When orthorhombic TiSn7O16 (110) in No. 71 (top layer 4 O, then 4 Sn, from the bulk band edges) is calculated with DFT-HSE06, the ionization energy is 9.26 eV.
We ran DFT-r2SCAN on monoclinic Ba2RuF8 (110) in No. 12 (top layer F, then Ba, from the bulk band edges) and found that its ionization energy is 5.29 eV.
When orthorhombic K2TeOF4 (010) in No. 63 (top layer K, then TeF4, from the bulk band edges) is calculated with DFT-r2SCAN, the ionization energy is 5.83 eV.
When triclinic C10H8CoN6O4S2 (100) in No. 2 (top layer 2 H (out of CH2O), then S and 2 C, from the bulk band edges) is calculated with DFT-HSE06, the ionization energy is 6.19 eV.
We ran DFT-r2SCAN on the (110) surface of Bi2Pt2O7 in Fd-3m (ending in BiPtO3 over 2 O, from the bulk band edges) and found that its ionization energy is 5.19 eV.
We ran r²SCAN+rVV10 on triclinic C18H12F4MnN2O6 (1-10) in No. 2 (top layer H (out of CH), then N, C (out of CF), H, C, C, H, C (out of CO2), C, a half layer of H and 2 H, from the bulk band edges) and found that its ionization energy is 5.09 eV.
When rhombohedral Cu3TaTe3Se (0001) in No. 160 (top layer Ta, then 3 Te, from the bulk band edges) is calculated with DFT-HSE06, the ionization energy is 4.01 eV.
When monoclinic potassium erbium tungstate (110) (top layer O, then 2 O, from the bulk band edges) is calculated with DFT-r2SCAN (remark: 4f levels left out), the ionization energy is 7.32 eV.
When hexagonal La5Si3O13 (10-10) in No. 176 (top layer a half layer of O, then La, from the bulk band edges) is calculated with DFT-r2SCAN, the ionization energy is 2.13 eV.
We ran DFT-r2SCAN on type-I clathrate silicon (100) in No. 223 (top layer a half layer of Si, then 2 Si, from the bulk band edges) and found that its ionization energy is 5.59 eV. Experimentally, Si (diamond, Fd-3m) has an ionisation energy of 5.3 eV (single crystal, (100) face, clean 2x1 reconstructed surface).
We ran DFT-HSE06 on orthorhombic CoPt3O6 (021) in No. 65 (top layer 2 O, then O, from the bulk band edges) and found that its ionization energy is 5.93 eV.
When the (110) surface of Mg4MnTe4Se in I-4 (ending in half a plane of Te over Mn, from the bulk band edges) is calculated with r²SCAN+rVV10, the ionization energy is 5.98 eV.